Computed values

- Ir(111) with 1.0 O/nm² on the terrace, etch step *IrO2 + *O → IrO3(g) (the Ir is an adatom, and takes O from the terrace), cell area 1.02 nm²: r²SCAN+rVV10 Ir-O separation at the saddle point (bond formed in the reaction) 2.23 angstrom, Ir-O distance at the transition state, a bond that the reaction breaks, shorter of two 2.02 angstrom, Ir–O distance at the saddle point, longer of two bonds broken by the reaction 2.47 angstrom, lower limit of the imaginary vibrational frequency at the transition state 223 1/cm